Relaxed structures from a DFT study of B on Sn's site in Zn2SnO4 (P4122)

They can include metastable forms and reference structures, such as a clean host or a free molecule. Learned potentials proposed many of the starting structures, and made any amorphous part.

A periodic cell (BO160Sn39Zn80, atomic moments summing to 0.9 μB), relaxed in r2SCAN:
280
Lattice="6.133 12.266 -8.6148 6.133 12.266 8.6148 12.266 -6.133 -8.6148" pbc="T T T"
Zn 17.033 6.137 -15.082
O 18.359 7.694 -15.103
O 16.842 3.207 -13.019
O 16.841 6.066 -12.981
O 16.814 9.333 -13.003
Sn 15.339 4.692 -12.935
O 13.837 6.066 -12.88
Zn 18.396 10.897 -12.913
O 13.847 9.328 -12.845
O 19.968 9.342 -12.828
Zn 16.851 7.689 -11.854
O 15.195 4.551 -10.865
O 15.187 10.691 -10.85
Zn 13.63 -0.014 -10.764
Sn 13.7 3.058 -10.782
O 12.327 4.564 -10.834
Zn 13.648 6.125 -10.776
Sn 13.711 9.188 -10.778
Sn 19.832 9.199 -10.764
O 12.334 10.688 -10.836
O 18.454 10.7 -10.813
Zn 19.777 12.263 -10.764
O 12.322 1.566 -10.726
O 15.196 1.572 -10.702
O 12.327 7.694 -10.718
O 15.2 7.705 -10.687
O 18.457 7.698 -10.709
O 18.458 13.831 -10.71
O 21.327 13.837 -10.674
Sn 13.771 -3.085 -10.612
Zn 10.718 10.593 -9.766
Zn 10.705 4.571 -9.707
Zn 16.838 4.58 -9.702
Zn 16.835 10.713 -9.695
O 7.997 12.343 -8.785
O 10.427 12.35 -8.803
O 13.828 0.079 -8.679
O 13.848 2.936 -8.712
O 13.838 6.192 -8.674
O 7.722 9.063 -8.709
O 13.844 9.068 -8.702
O 19.952 12.319 -8.654
O 13.737 12.363 -8.674
Zn 12.11 13.703 -8.685
O 19.976 15.188 -8.694
O 13.698 -3.127 -8.635
O 10.704 0.059 -8.565
Zn 12.266 1.381 -8.619
Sn 15.335 1.435 -8.629
O 10.703 6.185 -8.564
O 16.835 6.193 -8.561
Sn 9.194 7.547 -8.62
Zn 12.273 7.499 -8.619
Zn 18.403 7.507 -8.609
Sn 15.336 7.568 -8.617
Zn 18.379 13.638 -8.617
Sn 15.289 13.695 -8.603
Sn 21.457 13.69 -8.603
Zn 12.451 -4.682 -8.531
O 10.687 2.928 -8.539
O 10.686 9.044 -8.54
O 16.823 9.063 -8.528
O 16.795 12.319 -8.549
O 16.814 15.175 -8.532
Zn 7.731 10.731 -7.574
Zn 13.794 -1.548 -7.544
Zn 7.682 4.558 -7.541
Zn 13.827 4.57 -7.546
Zn 13.796 10.735 -7.55
Zn 19.958 10.699 -7.522
Zn 19.958 16.836 -7.543
O 9.361 -4.567 -6.551
O 9.341 1.578 -6.551
O 15.466 1.58 -6.555
O 9.344 7.719 -6.554
O 12.14 13.779 -6.587
Sn 10.842 -3.058 -6.46
Zn 10.885 0.006 -6.459
O 12.208 1.573 -6.517
Sn 10.836 3.07 -6.47
Zn 10.899 6.138 -6.464
Zn 17.025 6.13 -6.46
O 6.077 7.687 -6.518
O 12.213 7.718 -6.522
O 15.475 7.703 -6.545
O 18.343 7.698 -6.503
Sn 4.718 9.199 -6.471
Sn 10.832 9.208 -6.47
Sn 16.962 9.197 -6.459
O 6.105 10.706 -6.452
O 12.129 10.775 -6.472
Zn 10.724 12.309 -6.512
Zn 17.02 12.254 -6.451
O 15.445 13.836 -6.539
O 18.334 13.817 -6.511
O 21.61 13.839 -6.537
Sn 10.746 15.317 -6.542
Sn 16.957 15.318 -6.467
Zn 17.019 18.385 -6.467
O 9.328 -1.581 -6.375
O 12.191 -1.546 -6.372
O 9.34 4.556 -6.385
O 12.211 4.572 -6.413
O 15.474 4.557 -6.376
O 9.336 10.701 -6.385
O 15.453 10.682 -6.385
O 18.348 10.683 -6.375
O 9.373 13.795 -6.423
O 12.185 16.802 -6.404
O 15.465 16.812 -6.387
O 18.339 16.819 -6.416
O 21.624 16.822 -6.393
Zn 7.698 1.55 -5.392
Zn 13.828 1.55 -5.391
Zn 7.698 7.685 -5.394
Zn 13.832 7.687 -5.389
Zn 7.727 13.824 -5.389
Zn 13.759 13.811 -5.429
Zn 19.956 13.788 -5.378
Zn 19.973 19.948 -5.4
O 10.69 -0.055 -4.352
O 4.561 3.162 -4.364
O 10.699 3.208 -4.397
O 16.822 3.19 -4.397
O 4.564 6.05 -4.355
O 10.713 6.076 -4.372
O 16.855 6.061 -4.35
O 10.693 9.342 -4.404
O 16.813 9.328 -4.391
O 10.695 12.202 -4.354
O 16.839 12.192 -4.362
O 10.688 15.473 -4.42
O 16.819 15.465 -4.398
O 10.696 18.334 -4.363
O 16.825 18.323 -4.368
Zn 6.134 -1.384 -4.318
Sn 9.197 -1.435 -4.311
O 7.692 -0.064 -4.253
Zn 6.146 4.749 -4.308
Sn 9.21 4.7 -4.314
Sn 15.342 4.697 -4.304
Zn 12.277 4.751 -4.308
O 7.712 6.075 -4.264
O 13.844 6.073 -4.255
Sn 9.201 10.832 -4.297
Sn 15.329 10.837 -4.313
Zn 18.403 10.832 -4.262
Zn 6.142 10.888 -4.319
Zn 12.258 10.906 -4.333
O 13.819 12.207 -4.27
Sn 15.319 16.949 -4.319
Sn 9.197 16.958 -4.311
Zn 12.247 16.976 -4.333
Zn 18.4 17.014 -4.317
O 13.816 18.317 -4.264
O 13.836 -0.054 -4.242
O 7.728 3.198 -4.23
O 13.853 3.203 -4.22
O 7.718 9.336 -4.231
O 13.827 9.348 -4.24
O 7.695 12.2 -4.246
O 19.972 12.165 -4.242
O 13.836 15.444 -4.238
O 19.986 15.459 -4.238
Zn 4.571 1.521 -3.193
Zn 10.71 1.563 -3.231
Zn 4.581 7.684 -3.242
Zn 10.722 7.693 -3.239
Zn 16.871 7.694 -3.226
Zn 10.704 13.84 -3.25
Zn 16.839 13.817 -3.241
Zn 10.701 19.938 -3.229
Zn 16.844 19.934 -3.237
Zn 7.515 0 -2.155
Sn 7.584 3.073 -2.157
Sn 13.706 3.061 -2.15
O 2.977 4.516 -2.198
O 6.219 4.578 -2.23
O 9.084 4.556 -2.246
O 12.339 4.567 -2.204
O 15.206 4.552 -2.231
Zn 7.528 6.136 -2.16
Zn 13.663 6.131 -2.153
Sn 7.566 9.195 -2.157
Sn 13.708 9.198 -2.158
O 6.195 10.696 -2.21
O 9.063 10.679 -2.232
O 12.326 10.693 -2.215
O 15.199 10.685 -2.244
O 18.483 10.675 -2.215
Zn 7.507 12.265 -2.152
Zn 13.635 12.258 -2.158
Sn 13.693 15.315 -2.165
O 9.06 16.82 -2.233
O 12.316 16.814 -2.215
O 15.186 16.807 -2.247
Zn 13.63 18.374 -2.164
Sn 13.697 21.432 -2.166
O 6.204 1.567 -2.114
O 9.061 1.569 -2.067
O 6.198 7.695 -2.11
O 9.071 7.709 -2.08
O 12.34 7.692 -2.106
O 15.215 7.712 -2.082
O 18.486 7.701 -2.075
O 9.061 13.843 -2.069
O 12.316 13.821 -2.104
O 15.19 13.832 -2.078
O 12.32 19.942 -2.096
O 15.194 19.948 -2.076
O 3.007 1.374 -1.826
Zn 4.624 4.568 -1.054
Zn 10.719 4.56 -1.072
Zn 10.714 10.705 -1.079
Zn 16.874 10.703 -1.079
Zn 10.704 16.83 -1.074
Zn 16.835 4.585 -1.046
B 3.084 0.565 -0.654
O 7.725 2.949 -0.098
O 7.71 6.188 -0.058
O 13.889 6.19 -0.057
O 7.717 9.049 -0.088
O 13.857 9.044 -0.089
O 7.7 12.32 -0.055
O 13.83 12.319 -0.057
O 7.71 15.19 -0.077
O 13.841 15.183 -0.091
O 13.826 18.445 -0.055
O 10.721 6.188 0.047
O 16.951 6.236 0.042
Zn 6.142 7.505 -0.003
Zn 12.297 7.496 0
Sn 9.214 7.557 -0.01
Sn 15.394 7.571 -0.017
Zn 12.265 13.638 0.001
Sn 9.2 13.695 0.001
Sn 15.334 13.691 -0.007
Zn 12.262 19.762 0
O 4.694 2.992 0.062
O 4.575 6.21 0.051
O 4.554 9.067 0.072
O 10.697 9.053 0.078
O 16.815 9.086 0.097
O 10.699 12.318 0.055
O 10.686 15.187 0.098
O 10.691 18.446 0.065
O 10.688 21.318 0.081
Zn 7.663 4.569 1.075
Zn 7.688 10.696 1.062
Zn 13.824 10.694 1.064
Zn 4.752 6.116 2.148
O 6.069 7.69 2.094
O 9.344 7.698 2.062
O 12.216 7.684 2.095
Sn 4.692 9.189 2.141
Sn 10.841 9.184 2.146
O 9.333 13.825 2.076
O 12.205 13.815 2.104
O 3.177 4.575 2.233
O 6.071 10.688 2.192
O 9.337 10.67 2.229
O 12.206 10.691 2.204
Zn 10.882 12.252 2.153
Sn 10.829 15.311 2.174
O 12.201 16.816 2.217
Zn 10.875 18.384 2.166
O 9.329 16.789 2.27
Zn 7.69 7.665 3.213
Zn 7.691 13.825 3.249
O 10.691 9.317 4.216
Zn 6.127 10.827 4.274
Sn 9.195 10.803 4.293
O 7.692 12.177 4.349
O 10.684 12.189 4.266
Sn 9.208 16.922 4.347
O 7.698 9.311 4.376
O 7.779 15.381 4.514
O 9.054 10.634 6.347
O 6.174 10.655 6.409
Zn 7.355 12.248 6.361

A periodic cell (BO160Sn39Zn80, charge +2, atomic moments summing to 0.9 μB), relaxed in r2SCAN with forces of up to 0.10 eV/Å left:
280
Lattice="6.133 12.266 -8.6148 6.133 12.266 8.6148 12.266 -6.133 -8.6148" pbc="T T T"
Zn 16.977 6.144 -15.079
O 18.288 7.714 -15.143
O 16.813 3.209 -12.998
O 16.826 6.083 -12.979
O 16.793 9.338 -12.987
Sn 15.319 4.71 -12.917
O 13.822 6.083 -12.86
Zn 18.374 10.907 -12.896
O 19.949 9.332 -12.841
O 13.823 9.352 -12.814
Zn 16.819 7.694 -11.823
Zn 13.625 0.01 -10.76
Sn 13.698 3.075 -10.766
O 12.322 4.575 -10.824
O 15.195 4.562 -10.85
Zn 13.643 6.138 -10.76
Sn 19.829 9.203 -10.759
O 12.315 10.723 -10.79
O 15.187 10.694 -10.831
O 18.462 10.707 -10.817
Zn 19.789 12.269 -10.774
Sn 13.79 -3.053 -10.66
O 12.321 1.576 -10.717
O 15.192 1.579 -10.684
O 12.316 7.705 -10.7
O 15.182 7.719 -10.674
O 18.457 7.7 -10.72
Sn 13.685 9.21 -10.746
O 18.471 13.832 -10.711
O 21.337 13.833 -10.684
Zn 10.699 4.579 -9.707
Zn 16.839 4.575 -9.688
Zn 16.85 10.703 -9.678
Zn 10.685 10.771 -9.698
O 13.819 0.096 -8.67
O 13.854 2.942 -8.696
O 13.844 6.191 -8.662
O 7.707 9.041 -8.692
O 13.846 9.052 -8.68
O 13.86 12.31 -8.652
O 19.978 12.313 -8.666
O 10.601 12.561 -8.72
O 19.985 15.185 -8.692
Zn 12.21 -4.53 -8.592
O 13.574 -3.019 -8.643
O 10.699 0.079 -8.559
Zn 12.258 1.414 -8.613
Sn 15.339 1.442 -8.616
O 10.711 6.199 -8.562
O 16.844 6.191 -8.557
Zn 12.285 7.501 -8.614
Zn 18.406 7.509 -8.608
Sn 9.215 7.557 -8.637
Sn 15.344 7.563 -8.607
Zn 12.362 13.637 -8.612
Zn 18.417 13.633 -8.605
Sn 15.366 13.69 -8.606
Sn 21.471 13.693 -8.614
O 10.68 2.944 -8.536
O 10.665 9.109 -8.539
O 16.832 9.059 -8.517
O 16.855 12.313 -8.536
O 16.833 15.192 -8.524
O 8.623 13.6 -7.97
Zn 13.749 -1.454 -7.486
Zn 7.687 4.572 -7.545
Zn 13.838 4.582 -7.525
Zn 13.862 10.685 -7.527
Zn 19.965 10.705 -7.524
Zn 19.942 16.834 -7.543
Zn 7.678 10.246 -7.21
O 9.121 13.774 -6.656
O 9.337 1.594 -6.551
O 9.317 7.752 -6.561
Zn 10.863 12.242 -6.56
O 12.123 13.819 -6.562
Sn 10.769 15.333 -6.575
O 9.311 -4.546 -6.54
O 12.205 1.578 -6.511
O 15.482 1.575 -6.542
Sn 10.835 3.081 -6.466
Zn 10.896 6.129 -6.461
Zn 17.031 6.133 -6.454
O 6.085 7.727 -6.509
O 12.214 7.698 -6.52
O 15.486 7.704 -6.534
O 18.355 7.694 -6.503
Sn 10.851 9.192 -6.472
O 12.185 10.73 -6.47
O 15.46 13.847 -6.539
O 18.34 13.829 -6.5
O 21.596 13.824 -6.533
Sn 16.965 15.332 -6.454
Zn 17.024 18.403 -6.462
Sn 10.775 -3.034 -6.435
O 9.298 -1.557 -6.358
O 12.154 -1.541 -6.358
Zn 10.856 0.032 -6.446
O 6.076 4.57 -6.398
O 9.339 4.573 -6.379
O 12.215 4.574 -6.404
O 15.489 4.561 -6.361
Sn 4.659 9.187 -6.445
Sn 16.981 9.19 -6.442
O 6.045 10.703 -6.392
O 9.35 10.719 -6.395
O 15.492 10.678 -6.365
O 18.366 10.681 -6.362
Zn 17.042 12.258 -6.433
O 15.467 16.824 -6.384
O 18.337 16.834 -6.402
O 21.601 16.834 -6.379
Zn 7.7 1.559 -5.387
Zn 13.825 1.567 -5.386
Zn 7.691 7.66 -5.352
Zn 13.841 7.683 -5.383
Zn 13.795 13.831 -5.409
Zn 19.945 13.806 -5.357
Zn 19.932 19.971 -5.364
Zn 7.495 13.815 -5.274
O 10.623 15.406 -4.504
O 4.57 3.188 -4.367
O 10.698 3.217 -4.392
O 16.849 3.205 -4.376
O 10.706 6.087 -4.372
O 16.838 9.326 -4.364
O 10.7 9.36 -4.411
O 10.678 12.243 -4.441
O 16.807 15.479 -4.389
Zn 12.259 16.978 -4.356
O 10.701 18.301 -4.387
O 16.819 18.347 -4.363
Zn 6.131 -1.37 -4.295
Sn 9.183 -1.421 -4.286
O 13.839 -0.068 -4.271
O 10.681 -0.047 -4.345
Zn 6.147 4.741 -4.297
Sn 9.214 4.705 -4.304
Sn 15.355 4.702 -4.289
Zn 12.279 4.756 -4.306
O 4.576 6.061 -4.348
O 16.867 6.074 -4.329
Sn 9.213 10.847 -4.291
Sn 15.337 10.837 -4.303
Zn 18.406 10.844 -4.264
Zn 6.1 10.883 -4.267
Zn 12.266 10.912 -4.333
O 13.825 12.212 -4.283
O 16.847 12.195 -4.343
O 13.813 15.477 -4.25
Sn 9.187 16.942 -4.332
Sn 15.32 16.973 -4.319
Zn 18.387 17.031 -4.302
O 13.806 18.334 -4.276
O 7.687 -0.046 -4.236
O 7.726 3.208 -4.219
O 13.866 3.208 -4.216
O 7.703 6.066 -4.236
O 13.851 6.073 -4.247
O 13.841 9.348 -4.239
O 7.727 9.35 -4.244
O 7.681 12.189 -4.244
O 19.969 12.174 -4.229
O 19.976 15.473 -4.223
Zn 4.639 1.553 -3.22
Zn 10.725 1.573 -3.233
Zn 4.573 7.686 -3.221
Zn 10.72 7.7 -3.238
Zn 16.889 7.687 -3.201
Zn 10.703 13.828 -3.246
Zn 16.84 13.831 -3.238
Zn 10.703 19.932 -3.246
Zn 16.849 19.96 -3.236
O 9.069 16.808 -2.262
Sn 7.603 3.069 -2.152
O 2.968 4.549 -2.203
O 6.21 4.551 -2.183
O 9.081 4.559 -2.23
O 12.34 4.57 -2.207
O 15.214 4.557 -2.219
Zn 13.656 6.139 -2.157
Sn 7.575 9.197 -2.157
Sn 13.7 9.208 -2.166
O 6.197 10.693 -2.202
O 9.072 10.695 -2.238
O 12.32 10.709 -2.235
O 15.187 10.702 -2.241
O 18.481 10.669 -2.192
Zn 13.638 12.275 -2.164
Sn 13.685 15.334 -2.168
O 12.301 16.826 -2.243
O 15.175 16.83 -2.25
Zn 13.62 18.395 -2.178
Zn 7.54 0.002 -2.149
O 6.227 1.571 -2.085
O 9.085 1.576 -2.057
Sn 13.712 3.067 -2.149
Zn 7.52 6.133 -2.146
O 6.2 7.699 -2.106
O 9.071 7.72 -2.078
O 12.337 7.702 -2.109
O 15.224 7.728 -2.064
Zn 7.505 12.264 -2.13
O 9.059 13.845 -2.077
O 12.312 13.835 -2.12
O 15.184 13.852 -2.083
O 12.319 19.979 -2.099
O 15.187 20.011 -2.08
Sn 13.686 21.48 -2.146
O 18.58 7.656 -2.02
O 3.055 1.545 -1.717
Zn 4.598 4.577 -1.08
Zn 10.733 4.577 -1.067
Zn 10.727 10.709 -1.069
Zn 16.84 10.743 -1.086
Zn 10.703 16.84 -1.084
Zn 16.847 4.602 -1.045
B 3.665 1.486 -0.39
O 7.713 2.914 -0.074
O 7.705 6.198 -0.057
O 13.845 6.189 -0.057
O 7.716 9.062 -0.09
O 13.825 9.065 -0.092
O 7.707 12.33 -0.052
O 13.828 12.333 -0.064
O 7.719 15.194 -0.08
O 13.831 15.2 -0.096
O 13.838 18.459 -0.071
O 4.404 2.741 -0.021
Zn 6.137 7.511 -0.002
Zn 12.268 7.515 -0.003
Sn 9.207 7.57 -0.004
Sn 15.319 7.578 0.003
Zn 12.265 13.649 -0.004
Sn 9.211 13.7 -0.002
Sn 15.326 13.71 -0.01
Zn 12.259 19.752 -0.002
O 4.565 6.175 0.058
O 10.708 6.199 0.056
O 16.901 6.26 0.051
O 4.566 9.057 0.087
O 10.691 9.066 0.086
O 16.758 9.115 0.102
O 10.709 12.328 0.052
O 10.692 15.2 0.086
O 10.704 18.451 0.065
O 10.69 21.333 0.098
Zn 7.708 4.581 1.062
Zn 7.69 10.706 1.066
Zn 13.805 10.716 1.068
O 6.029 4.528 2.117
O 6.081 7.7 2.1
O 9.342 7.724 2.07
O 12.202 7.707 2.103
O 9.352 13.841 2.071
O 12.213 13.834 2.107
O 3.17 4.527 2.193
Zn 4.764 6.147 2.15
Sn 4.709 9.203 2.161
Sn 10.836 9.209 2.154
O 6.086 10.701 2.216
O 9.338 10.697 2.239
O 12.201 10.711 2.221
Zn 10.894 12.274 2.152
Sn 10.841 15.33 2.159
Zn 10.893 18.396 2.167
O 9.339 16.803 2.264
Zn 7.7 7.693 3.222
Zn 7.711 13.837 3.216
O 10.684 9.35 4.238
Sn 9.208 10.829 4.298
Zn 6.143 10.886 4.308
O 10.691 12.216 4.285
Sn 9.212 16.947 4.33
O 7.709 9.357 4.406
O 7.725 12.223 4.358
O 7.783 15.396 4.497
O 9.016 10.763 6.409
Zn 7.59 12.305 6.37
O 6.244 10.767 6.484

A periodic cell (BO64Sn15Zn32, charge +3), relaxed in HSE06 with forces of up to 0.26 eV/Å left:
112
Lattice="6.133 6.133 -8.6148 6.133 -6.133 -8.6148 -6.133 6.133 -8.6148" pbc="T T T"
Zn 4.688 6.102 -23.69
O 4.542 3.188 -21.622
O 4.542 6.043 -21.586
O 7.76 3.196 -21.474
Zn 6.114 4.729 -21.512
Zn 4.553 7.669 -20.452
O 2.952 4.535 -19.452
O 6.266 1.551 -19.357
Sn 7.623 3.052 -19.406
O 6.239 4.531 -19.445
O 9.119 1.572 -19.291
Sn 1.577 3.029 -19.333
O 2.898 7.727 -19.303
O 3.129 1.619 -19.017
Zn 4.619 4.61 -18.36
B 3.775 1.568 -17.749
O 4.372 0.357 -17.336
O 4.458 2.778 -17.301
O 7.706 2.898 -17.34
O 1.575 6.202 -17.278
Sn 3.084 7.565 -17.26
O 1.569 9.029 -17.326
O 10.708 0.064 -17.183
Zn 6.219 1.36 -17.24
Sn 9.179 1.412 -17.226
O 4.569 6.197 -17.197
O 1.591 2.852 -17.073
O 2.365 1.683 -16.662
Zn 1.518 4.766 -15.982
Zn 1.543 10.216 -15.823
O 2.828 1.803 -15.358
O -0.148 1.543 -15.172
O 5.936 1.544 -15.188
O 9.269 1.568 -15.17
Sn 4.637 3.084 -15.209
O 3.19 7.752 -15.191
Zn 4.748 -0.05 -15.15
Sn -1.513 3.056 -15.058
O 6.028 4.516 -15.123
Zn -1.416 6.128 -15.076
Zn 4.761 6.137 -15.079
O -0.064 7.706 -15.117
Sn -1.476 9.164 -15.07
O 3.225 -1.554 -15.006
O -0.126 4.542 -14.997
O 3.222 4.591 -15.013
O -0.099 10.668 -15.009
Zn 7.616 1.518 -13.999
Zn 1.56 7.646 -13.976
Zn 1.317 1.546 -13.88
O 4.488 3.129 -13.139
O 4.595 -2.939 -13.016
O 4.564 -0.074 -13.036
O -1.629 3.186 -13.003
Zn 6.123 4.666 -12.997
O -1.601 6.045 -12.959
O 4.593 6.019 -12.965
Sn 9.186 -1.456 -12.92
Sn 3.088 -1.439 -12.918
Zn 6.125 -1.441 -12.9
O 1.565 -0.097 -12.885
O 7.663 -0.121 -12.867
Zn -0.024 4.739 -12.898
Sn 3.075 4.655 -12.926
O 1.585 6.021 -12.894
O 7.765 -3.009 -12.762
O 1.543 3.204 -12.825
O 7.669 3.194 -12.841
Zn 4.552 1.538 -11.872
Zn -1.444 7.675 -11.901
Zn 4.599 7.657 -11.862
O 2.961 -1.594 -10.875
O 2.923 4.525 -10.876
Zn 1.39 -0.002 -10.775
Zn 7.481 -0.021 -10.762
Sn 7.533 3.046 -10.775
Sn 1.412 3.061 -10.76
O -3.294 4.617 -10.84
O 0.044 4.57 -10.796
O 6.194 4.561 -10.798
Zn 1.416 6.103 -10.793
O 6.277 -1.683 -10.724
O 6.178 1.55 -10.732
O 0.057 1.558 -10.734
O 2.918 1.581 -10.698
O 6.376 -4.626 -10.579
Zn 4.585 -1.552 -9.684
Zn 4.555 4.548 -9.683
Zn -1.608 4.632 -9.72
O 1.579 0.058 -8.69
O 1.577 2.903 -8.713
O 1.574 6.165 -8.675
Zn 5.969 -4.629 -8.624
O 4.562 0.059 -8.563
Zn 0.014 1.369 -8.635
Sn 3.068 1.426 -8.641
Zn 6.114 1.364 -8.619
O 4.51 -3.201 -8.512
O 4.543 2.915 -8.515
O -1.618 2.978 -8.538
Zn 1.563 -1.561 -7.583
Zn 1.565 4.531 -7.554
O 3.197 1.554 -6.568
O -0.072 1.557 -6.532
Sn -1.42 3.05 -6.477
O -0.084 4.563 -6.456
O 3.169 -1.595 -6.367
O 3.191 4.526 -6.359
Zn 1.561 1.542 -5.422
Sn 3.044 -1.46 -4.317
O 1.55 -0.089 -4.3
Zn 1.367 -0.046 -2.307

A periodic cell (BO64Sn15Zn32, charge +2, net moment 1 μB), relaxed in HSE06 with forces of up to 0.21 eV/Å left:
112
Lattice="6.133 6.133 -8.6148 6.133 -6.133 -8.6148 -6.133 6.133 -8.6148" pbc="T T T"
Zn 4.709 6.126 -23.688
O 4.536 3.183 -21.605
O 4.545 6.044 -21.58
O 7.748 3.193 -21.472
Zn 6.103 4.721 -21.492
Zn 4.559 7.675 -20.453
O 2.947 4.549 -19.458
O 6.266 1.548 -19.362
Sn 7.621 3.047 -19.404
O 6.222 4.519 -19.42
O 9.121 1.571 -19.298
Sn 1.518 3.073 -19.29
O 2.901 7.746 -19.306
O 3.057 1.557 -18.957
Zn 4.587 4.559 -18.335
B 3.666 1.493 -17.639
O 4.455 0.301 -17.354
Zn 6.218 1.354 -17.255
O 4.412 2.735 -17.259
O 7.706 2.892 -17.342
O 1.326 3.084 -17.278
O 1.561 6.231 -17.297
Sn 3.081 7.563 -17.26
O 1.576 9.047 -17.329
O 10.771 0.117 -17.18
Sn 9.212 1.426 -17.234
O 4.558 6.182 -17.198
O 2.498 1.366 -16.588
Zn 7.692 4.566 -16.198
Zn 1.484 4.659 -16.111
Zn 1.535 10.232 -15.828
O 2.969 1.529 -15.309
Zn 4.74 -0.047 -15.173
O 5.974 1.54 -15.186
O 9.29 1.577 -15.169
Sn 4.639 3.054 -15.207
O 3.19 7.728 -15.194
O -0.132 1.572 -15.135
Sn -1.502 3.079 -15.053
O 6.019 4.512 -15.128
Zn -1.408 6.142 -15.067
Zn 4.75 6.121 -15.096
O -0.067 7.724 -15.116
Sn -1.482 9.177 -15.056
O 3.218 -1.582 -15.004
O 9.324 -1.597 -14.969
O 3.178 4.508 -15.032
O -0.128 4.572 -14.976
O -0.1 10.677 -14.998
Zn 7.632 1.537 -14.007
Zn 1.559 7.638 -13.978
Zn 1.351 1.528 -13.882
O 4.546 -0.069 -13.051
O 4.5 3.127 -13.135
O 4.577 -2.948 -13.034
O -1.628 3.197 -12.996
Sn 3.068 4.639 -12.953
Zn 6.122 4.687 -12.988
O 4.576 6.012 -12.999
Sn 3.087 -1.45 -12.916
Sn 9.183 -1.455 -12.909
Zn 6.125 -1.416 -12.916
O 1.559 -0.114 -12.869
O 7.679 -0.096 -12.881
Zn -0.024 4.755 -12.899
O 1.591 6.019 -12.89
O -1.608 6.065 -12.94
O 1.557 3.184 -12.826
O 7.67 3.213 -12.837
O 7.768 -2.998 -12.749
Zn 4.554 1.536 -11.879
Zn -1.501 7.676 -11.829
O 2.954 -1.594 -10.872
O 2.945 4.522 -10.888
O 6.215 -1.601 -10.835
Zn 1.387 -0.017 -10.765
Zn 7.469 0.01 -10.779
Sn 1.428 3.06 -10.764
Sn 7.537 3.076 -10.773
O -3.276 4.619 -10.844
O 0.066 4.568 -10.806
O 6.215 4.602 -10.794
Zn 1.438 6.107 -10.792
O 6.315 -4.609 -10.66
O 0.066 1.557 -10.73
O 2.923 1.576 -10.692
O 6.172 1.588 -10.735
Zn 4.598 -1.541 -9.693
Zn -1.588 4.633 -9.72
Zn 4.578 4.59 -9.676
O 1.58 0.064 -8.684
O 1.581 2.91 -8.714
O 1.61 6.169 -8.677
Zn 6.076 -4.532 -8.603
O 4.563 0.074 -8.562
Zn 0.006 1.365 -8.634
Sn 3.07 1.437 -8.634
Zn 6.113 1.383 -8.619
O 4.494 -3.172 -8.503
O 4.541 2.938 -8.508
O -1.609 2.963 -8.542
Zn 1.567 4.543 -7.551
O 3.195 1.563 -6.562
O -0.067 1.549 -6.532
Sn -1.423 3.035 -6.481
O -0.087 4.557 -6.454
O 3.162 -1.581 -6.365
Zn 1.557 1.56 -5.4
Sn 3.048 -1.452 -4.317
O 1.552 -0.082 -4.296
Zn -1.503 1.517 -3.242
Zn 1.41 0.02 -2.288

A periodic cell (BO64Sn15Zn32, charge +1), relaxed in HSE06 with forces of up to 0.23 eV/Å left:
112
Lattice="6.133 6.133 -8.6148 6.133 -6.133 -8.6148 -6.133 6.133 -8.6148" pbc="T T T"
Zn 4.756 6.129 -23.681
O 4.568 3.19 -21.621
O 4.567 6.053 -21.611
Zn 6.137 4.735 -21.519
O 7.713 3.204 -21.392
Zn 4.575 7.681 -20.478
O 2.978 4.596 -19.543
O 6.198 4.557 -19.38
O 6.184 1.585 -19.252
O 9.08 1.577 -19.278
Sn 1.632 3.058 -19.274
Sn 7.581 3.071 -19.329
O 2.93 7.728 -19.298
O 2.999 1.383 -19.106
Zn 4.555 4.764 -18.357
B 3.071 0.593 -17.917
O 1.862 0.129 -17.405
O 7.703 0.043 -17.274
Zn 6.05 1.194 -17.267
O 7.725 2.908 -17.299
O 1.576 6.289 -17.276
O 1.594 9.133 -17.35
O 10.724 0.05 -17.182
Zn 0.088 1.234 -17.187
Sn 9.208 1.423 -17.231
O 2.303 3.275 -17.236
O 3.77 3.263 -17.191
O 4.55 6.292 -17.16
Sn 3.061 7.653 -17.22
Zn 7.638 4.552 -16.162
Zn 1.585 4.789 -16.035
O 5.934 1.594 -15.324
O -0.023 1.571 -15.202
O 9.339 1.56 -15.181
O 3.203 7.771 -15.151
Sn 4.459 3.036 -15.121
Sn -1.427 3.059 -15.104
O 5.926 4.478 -15.146
Zn -1.385 6.138 -15.078
Zn 4.737 6.153 -15.055
O -0.052 7.703 -15.115
Sn -1.41 9.194 -15.074
O -0.044 10.709 -15.058
O 6.006 -1.494 -15.037
Zn 4.567 0.071 -14.994
O 3.211 1.523 -14.957
O -0.07 4.566 -15.038
O 3.2 -1.567 -14.929
O 3.172 4.667 -14.88
Zn 7.599 1.532 -14.103
Zn 1.573 1.558 -13.967
Zn 1.567 7.708 -13.972
O -1.574 3.183 -13.051
O 4.585 -2.913 -12.969
Sn 9.192 -1.442 -12.965
O 4.548 3.228 -13.014
Zn 6.111 4.645 -13.038
O -1.583 6.044 -12.973
Sn 3.064 -1.435 -12.857
Zn 6.134 -1.414 -12.853
O 4.583 -0.104 -12.871
O 7.68 -0.086 -12.922
O 7.68 3.173 -12.893
Zn 0.016 4.739 -12.929
O 4.611 6.088 -12.91
O 1.554 -0.085 -12.82
O 1.58 3.24 -12.802
Sn 3.093 4.737 -12.845
O 1.572 6.09 -12.826
O 7.786 -3.002 -12.736
Zn 4.556 1.578 -11.847
Zn -1.502 7.653 -11.845
O -3.226 4.516 -10.935
O 2.944 -1.597 -10.809
Zn 7.526 0.008 -10.774
Sn 1.435 3.06 -10.755
Sn 7.559 3.053 -10.809
O 6.186 4.542 -10.826
O 0.076 4.569 -10.813
O 2.924 4.55 -10.812
Zn 1.399 6.135 -10.76
O 6.326 -1.64 -10.697
Zn 1.369 0.009 -10.742
O 0.05 1.584 -10.708
O 2.92 1.588 -10.659
O 6.204 1.564 -10.731
O 6.32 -4.505 -10.568
Zn -1.57 4.471 -9.796
Zn 4.619 -1.568 -9.667
Zn 4.575 4.541 -9.676
O -1.858 6.259 -8.85
O 1.575 2.92 -8.69
O 1.558 0.071 -8.644
O 4.566 0.069 -8.559
Zn 0.008 1.413 -8.588
Sn 3.062 1.426 -8.604
Zn 6.118 1.408 -8.629
O 4.589 -3.235 -8.53
O 4.559 2.91 -8.516
O -1.588 2.984 -8.504
Zn -4.513 4.608 -7.533
Zn 1.524 4.556 -7.52
O -0.076 1.6 -6.486
O 3.22 1.581 -6.547
O 3.194 -1.607 -6.402
Sn -1.433 3.101 -6.432
O 3.205 4.519 -6.384
Zn 1.569 1.556 -5.395
Sn 3.062 -1.476 -4.362
O 1.544 -0.115 -4.323
Zn -1.512 1.587 -3.18
Zn 1.234 -0.021 -2.327
